Simulation summary

| Crystal | Space group | Theory | Result |
|---|---|---|---|
| barium magnesium silver antimonide BaMgAgSb2 | #119 | r2SCAN+rVV10 | maximum ρλ over the transport axes 41.3 ×10⁻¹⁶ Ω m² |
| La-Mg-Ga compound LaMg9Ga3 | #12 | r2SCAN | elastic constant C44 41.8 GPa; elastic constant C55 26.3 GPa; elastic constant C66 28.1 GPa; elastic constant C15 0.3 GPa; elastic constant C25 -4.8 GPa; elastic constant C35 2.0 GPa |
| AlLiAs2O7 | #5 | r2SCAN | electron effective mass at 32° from the c axis 0.43 m₀; effective electron mass at 32° to the a* axis 0.50 m₀; m_e* along b 0.54 m₀ |
| yttrium iron boride Y4Fe3B6 | #12 | r2SCAN | maximum ρλ over the transport axes 67.2 ×10⁻¹⁶ Ω m² |
| lanthanum yttrium antimonide LaY2Sb3 | #71 | r2SCAN+rVV10 | ε″ (interband, 0.5 eV) 1.1; ε″ (interband, 0.75 eV) 4.4; ε″ (interband, 1 eV) 12; ε″ (interband, 1.25 eV) 15; ε″ (interband, 1.5 eV) 12; ε″ (interband, 2 eV) 11 |
| Zr-Pt-In compound ZrPt9In2 | #123 | r2SCAN | bare intraband plasma frequency ħω_p 3.63 eV; lowest bare plasma energy over all polarisations 3.44 eV; lowest bulk plasmon energy 23.00 eV; total solar absorptance of an opaque surface 40 %; visible transmittance T_vis at a film thickness of 10 nm 11 %; spectral width of the hyperbolic regime 0.00 eV |
| Pt2Cu3Zn | Cmmm | r2SCAN | volume-normalized absorption cross section of a small nanosphere in water (400–700 nm) 18 μm²/μm³; volume-normalized absorption cross section of a small nanosphere in water (700–1350 nm) 4.5 μm²/μm³ |
| fergusonite NbYO4 | - | r2SCAN | E(VB) − E(VB−1) 0.10 eV |